DFT results

Within DFT-r2SCAN, one H substituting for O in amorphous In-Ga-Zn oxide (In:Ga:Zn = 5:1:3) (+1 charge state, H coordinated to one Zn (1.62 Å) and two In (2.00, 2.44 Å), nearest O 2.58 Å from H) (remark: a learned potential made the glass; this method's wavenumbers just missed their lab check) is found to have a highest harmonic wavenumber of H of 1606 cm^-1 and a QTAIM charge of H of -0.46 e.
3C-SiC (F-43m) at a substitutional Te doping level of 4.5×10²⁰/cm³ (0.926% of Si sites) (neutral dopants arranged periodically, fixed undoped r2SCAN cell, without spin-orbit interaction) was studied in DFT-r2SCAN (remark: not checked against measurements), where its Fermi energy E$_{F}$ above the conduction-band minimum (CBM) equals 0.437 eV.
A complex of Zr on the In site and a missing In atom ($\mathrm{Zr_{In}}$–$\mathrm{v_{In}}$) in bixbyite indium oxide (charge -2, on the In site with 6 O at 2.18 Å and the In site with 6 O at 2.13 to 2.23 Å, atom: O with 3 In at 2.04 to 2.13 Å, 2.5 Å from the defect) was studied in PBEsol ΔSCF on r2SCAN geometries (remark: such values missed their lab check), where its O 1s binding energy shift with respect to the pristine bulk equals -1.43 eV.
Within HSE06 on r2SCAN geometries, an In atom (bonded to 6 O at 2.06 to 2.61 Å) in amorphous 2:1:1 indium-gallium-zinc oxide (defect-free, melt-quenched sample 3) (remark: such values missed their lab check, which had only other elements; a learned potential made the glass) is found to have a ¹¹⁵In quadrupolar coupling constant C_Q of 319 MHz.
Within DD-PBE0 on HSE06 geometries, P on Si's site next to interstitial H in alpha-quartz SiO2 (P3221) (charge +1, spin 1/2, about C1 symmetry, nucleus: Si with 4 O at 1.59 to 1.68 Å, 2.83 Å from the atom with the most spin) (remark: this charge is never the stable one; the isotropic part lacks core polarization) is found to have an isotropic HFCC of ²⁹Si of 3.39 MHz and an axial spin-dipolar term b of the ²⁹Si A-tensor (A∥ = a$_{iso}$ + 2b) of -0.70 MHz.
Within one-shot HSE06 on r2SCAN+rVV10 orbitals and geometries, a free-standing (110) film of 8 cation layers cut from monoclinic (P21/c) ZrO2 (with 3 HF taken up on each face per 39 Å² cell) (remark: this method missed its lab check; sensitive to the arrangement of H; the k-mesh can miss a band edge) is found to have an ionization energy (IE) from the bulk VBM to the mean vacuum level of the two faces of 8.74 eV.
defect complex of an oxygen vacancy and an added nitrogen atom near the a-Al$_{2}$O$_{3}$/a-In$_{3}$GaZn$_{2}$O$_{8}$ heterointerface (distance from interface 2 into the amorphous In$_{3}$GaZn$_{2}$O$_{8}$: 0.6 Å) was studied in TASK (remark: one site in one model; the glass itself may hold the carrier; the same calculation in HSE06 missed its lab check), where its +1/0 CTL referenced to the VBM of amorphous In$_{3}$GaZn$_{2}$O$_{8}$ equals 0.47 eV.
wurtzite GaN with 33.3% Mg and 16.7% Ta on the cation sublattice (unstressed, disorder represented by a single Ga$_{24}$Mg$_{16}$Ta$_{8}$N$_{48}$ quasirandom cell) was studied in DFT-r2SCAN (remark: not checked against measurements), where its static k value perpendicular to the c-axis at fixed strain equals 10.49 and its κ$_{33}$ (static, fixed strain) equals 12.47.